With DFT-LDA, we obtain for rhombohedral ZrTi2C2 in R-3m, no. 166 a volume of 13 Å³ per atom.

With DFT-LDA, we obtain for tetragonal Hf4N5 in I4/m, no. 87 a bulk modulus of 245 GPa.

Calculations on the tetragonal MgTaIr2 (1 0 0) surface in I4/mmm, no. 139 with r2SCAN meta-GGA yield a work function of 4.7 eV.

Calculations on orthorhombic DyCrSe3 in Pnma, no. 62 with r2SCAN+rVV10 yield an energy of formation of -1.5 eV per atom.

Calculations on CuV5O12 in C2/m with r2SCAN+U yield a largest atomic moment of 0.83 μB, a magnetisation of 0.25 T and a lead of parallel spins over the best other order of 2 meV per magnetic atom.

Calculations on La4AuTe3 in Cmmm with r2SCAN+rVV10 (remark: the magnetic order is undecided) yield a largest atomic moment of 0.05 μB, a magnetisation of 0.03 T and a size of the spin polarisation at Fermi level of 21 %.

With r2SCAN+rVV10, we obtain for cubic KNa2 in Fd-3m, no. 227 a density of 0.97 g/cm³, an energy above competing phases of -3 meV/atom, a cohesive energy of 1.07 eV/atom and a states at Fermi level of 0.56 per eV per atom.

With r2SCAN+U, we obtain for monoclinic CuTi2O5 in C2/c, no. 15 a bulk modulus of 174 GPa.

With r2SCAN meta-GGA, we obtain for the (011) surface of K2SnO3 in Pnma a surface energy of 0.4 J/m².

With r2SCAN meta-GGA, we obtain for TlIn3S5 in C2/m a binding energy of a hydrogen-like donor of 31.6 meV, an orbital radius of a hydrogen-like donor of 9.5 Å and a static permittivity that screens a point charge of 23.9.

Calculations on rhombohedral Mg5Se4S in R-3m, no. 166 with r2SCAN+rVV10 yield a bulk modulus of 70 GPa.

With r2SCAN+rVV10, we obtain for trigonal Mn2HfS6 in P-3m1, no. 164 a density of 4.52 g/cm³, an energy above competing phases of 31 meV/atom and a cohesive energy of 4.67 eV/atom.

With r2SCAN+rVV10, we obtain for Ni2SiTe2 in P63/mmc a bulk modulus of 40 GPa.

Calculations on Bi8NbSb7O32 in P-1 with G0W0 with spin-orbit coupling yield a calculated band gap of 4.3 eV.

With r2SCAN+rVV10, we obtain for the orthorhombic Cs2CdTe2 (1 0 0) surface in Ibam, no. 72 a surface energy of 0.2 J/m².

With r2SCAN meta-GGA, we obtain for the monoclinic Ca3Ga2P4 (0 0 1) surface in C2/c, no. 15 a surface energy of 0.7 J/m².

With r2SCAN+rVV10, we obtain for monoclinic Pb2BrCl3 in C2/m, no. 12 a net moment of 0.0 μB per atom.

Calculations on tetragonal ZrCuGa2 in P4/mmm, no. 123 with RPA on RPBE's orbitals, for r2SCAN's lowest face yield a surface energy by the RPA of 1.87 J/m².

Calculations on Gd2Os in Pnma with r2SCAN meta-GGA (remark: the magnetic order is undecided) yield a net moment of 4.9 μB per atom.

Calculations on Ag2CuFeO4 in C2/m with r2SCAN+U yield a bulk modulus of 116 GPa.

Calculations on K2Hg6Sn in P-3m1 with r2SCAN+rVV10 yield a bulk modulus of 30 GPa.

Calculations on the AlB2-type zirconium boride (10-11) surface (slab: large) with r2SCAN meta-GGA yield an adsorption energy of OH by r2SCAN of -1.90 eV.

With r2SCAN+U, we obtain for triclinic BaDyFe4O7 in P1, no. 1 a density of 5.85 g/cm³ and an energy above competing phases of 50 meV/atom.

Calculations on the hexagonal C40 titanium disilicide (22-43) surface with DFT (PBEsol) yield a surface energy of 2.0 J/m².